Calculated properties

[PBEsol] Zn2AlBiO6 (zinc aluminum bismuth oxide) in R3 (remark: doubtful): m_h* (harmonic average over directions) = 2.249 m0